Simulation summary

Calculations on the reaction 1/2 [ScI3]2(g) + 5/2 SiH3N(CH3)2(g) → ScSi(s) + 5/2 CH3NCH2(g) + 3/2 SiI2(g) + 5 H2(g) with ωB97M(2) with measured sublimation enthalpies and rev-vdW-DF2's formation energy of the solid (remark: the same calculation in ωB97M-V missed its lab check) yield a reaction enthalpy at 298 K of 6.80 eV.

With ωB97M(2) with measured sublimation enthalpies, we obtain for the reaction Pt(CH3)2(cod)(g) + 20 N2O(g) → Pt(s) + 10 CO2(g) + 9 H2(g) + 20 N2(g) (cod: 1,5-cyclooctadiene) (remark: the same calculation in ωB97M-V missed its lab check) a reaction enthalpy at 298 K of -58.88 eV.

Calculations on the reaction Ti(N(CH3)2)3Cp(g) + 2/3 Si3H8(g) → TiSi2(s) + CpH(g) + 3 CH3NCH2(g) + 11/3 H2(g) with CCSD(T) with measured sublimation enthalpies and rev-vdW-DF2's formation energy of the solid yield a reaction enthalpy at 298 K of 3.13 eV.

With CCSD(T) with measured sublimation enthalpies, we obtain for the reaction Rh(acac)(cod)(g) + 67/4 O2(g) → Rh(s) + 13 CO2(g) + 19/2 H2O(g) (acac: acetylacetonate, cod: 1,5-cyclooctadiene) a reaction enthalpy at 298 K of -73.64 eV.